First-principles data

monoclinic Ba<sub>2</sub>HfTiSe<sub>6</sub> in Cm, no. 8 was studied in r2SCAN+rVV10, where its magnetic moment equals 0.00 Bohr magnetons per atom.

monoclinic Ba<sub>2</sub>Cu<sub>2</sub>Cd<sub>2</sub>S<sub>5</sub> in C2/m, no. 12 was studied in DFT-r2SCAN, where its magnetic moment equals 0.00 Bohr magnetons per atom.

Aurivillius-phase barium bismuth tantalate in I4/mmm, no. 139 was studied in DFT-r2SCAN, where its magnetic moment equals 0.00 Bohr magnetons per atom.

Within r2SCAN+U, monoclinic MnCrO<sub>2</sub>(OH)<sub>2</sub> in Pc, no. 7 is found to have a magnetic moment of 0.88 Bohr magnetons per atom.

cubic NaCu<sub>3</sub>I<sub>4</sub> in P-43m, no. 215 was studied in r2SCAN+rVV10, where its magnetic moment equals 0.00 Bohr magnetons per atom.

Within DFT-r2SCAN, RbLaTi2O6 in Pmm2 is found to have a magnetic moment of 0.00 Bohr magnetons per atom.

rhombohedral AgB<sub>6</sub>S<sub>3</sub> in R-3, no. 148 was studied in DFT-PBE, where its magnetic moment equals 0.00 Bohr magnetons per atom.

Within DFT-PBE, tetragonal Mn2As in P4/nmm is found to have a magnetic moment of 0.00 Bohr magnetons per atom.

cubic Sr<sub>2</sub>GeReO<sub>6</sub> in Fm-3m, no. 225 was studied in DFT-r2SCAN, where its magnetic moment equals 0.00 Bohr magnetons per atom.

Within DFT-HSE06, tetragonal RbCoF<sub>4</sub> in P4/mbm, no. 127 is found to have a magnetic moment of 0.00 Bohr magnetons per atom.

tetragonal Pt<sub>4</sub>AlSi in P4/nmm, no. 129 was studied in DFT-r2SCAN, where its magnetic moment equals 0.00 Bohr magnetons per atom.

K2CrF4 in P21/c was studied in r2SCAN+U+rVV10 (remark: the magnetic order is undecided), where its magnetic moment equals 0.57 Bohr magnetons per atom.

triclinic BaThTi<sub>2</sub>O<sub>6</sub> in P-1, no. 2 was studied in r2SCAN+U, where its magnetic moment equals 0.00 Bohr magnetons per atom.

orthorhombic KFe<sub>2</sub>AsS<sub>2</sub> in Cmcm, no. 63 was studied in DFT-r2SCAN, where its magnetic moment equals 0.00 Bohr magnetons per atom.

Within r2SCAN+D4, orthorhombic C<sub>2</sub>N<sub>2</sub>S in Fmm2, no. 42 is found to have a magnetic moment of 0.00 Bohr magnetons per atom.

hexagonal cesium oxide in P-62m, no. 189 was studied in DFT-PBE, where its magnetic moment equals 0.00 Bohr magnetons per atom.

Within DFT-r2SCAN, monoclinic ScMgAlH<sub>8</sub> in P2, no. 3 is found to have a magnetic moment of 0.00 Bohr magnetons per atom.

trigonal Sr<sub>2</sub>ThAs<sub>2</sub>Te in P-3m1, no. 164 was studied in r2SCAN+rVV10, where its magnetic moment equals 0.00 Bohr magnetons per atom.

monoclinic CsReCl<sub>4</sub> in C2/c, no. 15 was studied in r2SCAN+rVV10, where its magnetic moment equals 0.00 Bohr magnetons per atom.

Within r2SCAN+rVV10, Ruddlesden–Popper LiLaTiO<sub>4</sub> is found to have a magnetic moment of 0.00 Bohr magnetons per atom.

Within DFT-PBE, ScIr4Al8 in I4/mmm is found to have a magnetic moment of 0.00 Bohr magnetons per atom.

Within r2SCAN+U, monoclinic Mn<sub>2</sub>As<sub>2</sub>O<sub>5</sub> in C2, no. 5 is found to have a magnetic moment of 0.00 Bohr magnetons per atom.

Cs2ThF6 in P-3m1, #164 was studied in DFT-r2SCAN, where its magnetic moment equals 0.00 Bohr magnetons per atom.

hexagonal CuTaS<sub>2</sub> in P6<sub>3</sub>mc, no. 186 was studied in r2SCAN+rVV10, where its magnetic moment equals 0.00 Bohr magnetons per atom.